gaseous CuCp(C2H4), name: (cyclopentadienyl)(ethylene)copper by CCSD(T)//ωB97X-D3(BJ) (remark: not checked against measurements; the ion is at best metastable) -> vertical detachment energy (VDE) of the structurally rearranged anion 0.67 eV